DFT results

Within r2SCAN, wurtzite AlN with Lu on 33.3% of the cation sites ((0001) film at +1% biaxial strain, one quasi-random Al32Lu16N48 cell) (remark: not checked against measurements) is found to have a lattice constant a of 3.349 Å and a lattice constant c of 5.068 Å.